TaNb₃Ni₂ (space group Fmm2, no. 42) by r2SCAN meta-GGA -> Nb–neighbour distance averaged over the 15 closest atoms 2.988 Å